DFT results

crystal	system	functional	remark	sum of IAO charges on the outer-shell water molecules [e]
aqueous [Ru(HO2)(H2O)5]³⁺ ion	octahedral, triplet, ligand bound by 1 O, protonated at O; ligand, in any protonation state: peroxide	ωB97M-V/SMD//B3LYP-D4 with 12 explicit outer waters	a ligand is largely a radical, so the oxidation state is only formal	1.05
aqueous [Ni(C2H4N4)(H2O)5]²⁺	octahedral, triplet, ligand bound by 1 ring N, protonated at ring N; ligand, in any protonation state: 3-amino-1,2,4-triazole	ωB97M-V/SMD//B3LYP-D4 with 12 explicit outer waters	-	0.57